Calculated properties

Calculations on a C-on-Al substitution adjacent to a Ca-on-Al substitution in α-Al2O3 (space group No. 167) with DFT (r2SCAN) (remark: the host may rearrange around C_Al–Ca_Al(+2)) yield a (3+/2+) triple donor level above the valence band of -0.45 eV and a (2+/+) double donor level above the valence band of 0.04 eV.